Calculated properties

Calculations on the (001) surface plane of NbIrSi in Pnma (10.9 Å slab) with revPBE (remark: doubtful: it includes the strain energy of another functional's geometry) yield a specific surface energy of 2.8 J/m².

With revPBE, we obtain for the (110) surface plane of B1 CeS (5.9 Å slab) (remark: doubtful: it includes the strain energy of another functional's geometry) a specific surface energy of 1.0 J/m².